Simulation summary

[r2SCAN with half a core hole] amorphous Ga2O3, hydroxyl's O at interstitial H (charge +1) (remark: such values missed their lab check; a learned potential made the glass; some sites include a lasting rearrangement of the glass): O K-edge absorption centroid shift relative to the same atom without the defect, averaged over 16 sites = 1.24 eV, defect-induced shift of the O K-edge XAS centroid for the same atom (lowest of 16 sites) = 0.74 eV, shift in the center of gravity of the O K-edge absorption spectrum relative to the same atom in the defect-free structure, highest value among 16 sites = 1.80 eV, O K-edge NEXAFS centroid shift scatter (1σ, N = 16 sites) = 0.33 eV
[LAK with a full core hole on r2SCAN geometries] low-density non-crystalline InGaZnO4 (mass density 4.75 g/cm³), O atom (of those within 4 Å) whose 1s level changes most at an O vacancy (charge 0) (remark: such values missed their lab check; a learned potential made the glass; some sites aren't minima in HSE06; some sites include a lasting rearrangement of the glass): O K-edge absorption centroid shift relative to the same atom without the defect, averaged over 15 sites = 0.02 eV, defect-induced shift of the O K-edge XAS centroid for the same atom (lowest of 15 sites) = -0.27 eV, shift in the center of gravity of the O K-edge absorption spectrum relative to the same atom in the defect-free structure, highest value among 15 sites = 0.38 eV, O K-edge NEXAFS centroid shift scatter (1σ, N = 15 sites) = 0.18 eV, change in centroid energy of an atom's O K-edge absorption on introducing the defect, averaged over the 3 sites with a first coordination shell of 2 In and 1 Ga = 0.09 eV, shift of the centroid of the O K-edge absorption (relative to the same atom without the defect, mean over the 4 sites where it's bonded to 1 In, 1 Ga and 1 Zn) = -0.09 eV
[r2SCAN with a full core hole] amorphous phase of In-Ga-Zn-O with 4:2:3 cation stoichiometry, O atom (of those within 4 Å) whose 1s level changes most at an O vacancy (charge +2) (remark: such values missed their lab check; a learned potential made the glass; some sites aren't minima in HSE06; some sites include a lasting rearrangement of the glass): O K-edge absorption centroid shift relative to the same atom without the defect, averaged over 16 sites = -0.09 eV, defect-induced shift of the O K-edge XAS centroid for the same atom (lowest of 16 sites) = -0.50 eV, shift in the center of gravity of the O K-edge absorption spectrum relative to the same atom in the defect-free structure, highest value among 16 sites = 0.39 eV, O K-edge NEXAFS centroid shift scatter (1σ, N = 16 sites) = 0.20 eV
[r2SCAN with a full core hole] amorphous phase of In-Ga-Zn-O with 3:1:2 cation stoichiometry, hydroxyl's O at interstitial H (charge +1) (remark: such values missed their lab check; a learned potential made the glass; some sites include a lasting rearrangement of the glass): O K-edge absorption centroid shift relative to the same atom without the defect, averaged over 16 sites = 0.92 eV, defect-induced shift of the O K-edge XAS centroid for the same atom (lowest of 16 sites) = 0.71 eV, shift in the center of gravity of the O K-edge absorption spectrum relative to the same atom in the defect-free structure, highest value among 16 sites = 1.18 eV, O K-edge NEXAFS centroid shift scatter (1σ, N = 16 sites) = 0.17 eV, change in centroid energy of an atom's O K-edge absorption on introducing the defect, averaged over the 6 sites with a first coordination shell of 2 In and 1 Zn = 0.89 eV, shift of the centroid of the O K-edge absorption (relative to the same atom without the defect, mean over the 3 sites where it's bonded to 3 In) = 1.01 eV
[r2SCAN with a full core hole] amorphous In-Ga-Zn oxide (In:Ga:Zn = 5:1:3), O atom (of those within 4 Å) whose 1s level changes most at an O vacancy (charge +2) (remark: such values missed their lab check; a learned potential made the glass; some sites aren't minima in HSE06; some sites include a lasting rearrangement of the glass): O K-edge absorption centroid shift relative to the same atom without the defect, averaged over 16 sites = 0.04 eV, defect-induced shift of the O K-edge XAS centroid for the same atom (lowest of 16 sites) = -0.38 eV, shift in the center of gravity of the O K-edge absorption spectrum relative to the same atom in the defect-free structure, highest value among 16 sites = 0.60 eV, O K-edge NEXAFS centroid shift scatter (1σ, N = 16 sites) = 0.27 eV, change in centroid energy of an atom's O K-edge absorption on introducing the defect, averaged over the 3 sites with a first coordination shell of 2 In and 2 Zn = 0.17 eV, change in centroid energy of an atom's O K-edge absorption on introducing the defect, averaged over the 4 sites with a first coordination shell of 3 In and 1 Zn = -0.13 eV
[r2SCAN with half a core hole] amorphous In-Ga-Zn oxide (In:Ga:Zn = 2:1:2), O atom (of those within 4 Å) whose 1s level changes most at an O vacancy (charge +2) (remark: such values missed their lab check; a learned potential made the glass; some sites include a lasting rearrangement of the glass): O K-edge absorption centroid shift relative to the same atom without the defect, averaged over 16 sites = -0.10 eV, defect-induced shift of the O K-edge XAS centroid for the same atom (lowest of 16 sites) = -0.76 eV, shift in the center of gravity of the O K-edge absorption spectrum relative to the same atom in the defect-free structure, highest value among 16 sites = 0.23 eV, O K-edge NEXAFS centroid shift scatter (1σ, N = 16 sites) = 0.27 eV
[r2SCAN with a full core hole] amorphous phase of In-Ga-Zn-O with 1:3:2 cation stoichiometry, O atom (of those within 4 Å) whose 1s level changes most at an O vacancy (charge 0) (remark: such values missed their lab check; a learned potential made the glass): O K-edge absorption centroid shift relative to the same atom without the defect, averaged over 16 sites = -0.02 eV, defect-induced shift of the O K-edge XAS centroid for the same atom (lowest of 16 sites) = -0.38 eV, shift in the center of gravity of the O K-edge absorption spectrum relative to the same atom in the defect-free structure, highest value among 16 sites = 0.40 eV, O K-edge NEXAFS centroid shift scatter (1σ, N = 16 sites) = 0.20 eV, change in centroid energy of an atom's O K-edge absorption on introducing the defect, averaged over the 4 sites with a first coordination shell of 2 Ga and 1 Zn = 0.10 eV, change in centroid energy of an atom's O K-edge absorption on introducing the defect, averaged over the 3 sites with a first coordination shell of 1 Ga and 3 Zn = 0.04 eV
[r2SCAN with half a core hole] amorphous In-Ga-Zn oxide (In:Ga:Zn = 1:1:4), O atom (of those within 4 Å) whose 1s level changes most at an O vacancy (charge +2) (remark: such values missed their lab check; a learned potential made the glass; some sites include a lasting rearrangement of the glass): O K-edge absorption centroid shift relative to the same atom without the defect, averaged over 16 sites = -0.21 eV, defect-induced shift of the O K-edge XAS centroid for the same atom (lowest of 16 sites) = -1.05 eV, shift in the center of gravity of the O K-edge absorption spectrum relative to the same atom in the defect-free structure, highest value among 16 sites = 0.21 eV, O K-edge NEXAFS centroid shift scatter (1σ, N = 16 sites) = 0.30 eV, shift of the centroid of the O K-edge absorption (relative to the same atom without the defect, mean over the 4 sites where it's bonded to 1 In, 1 Ga and 1 Zn) = -0.08 eV, shift of the centroid of the O K-edge absorption (relative to the same atom without the defect, mean over the 3 sites where it's bonded to 4 Zn) = -0.13 eV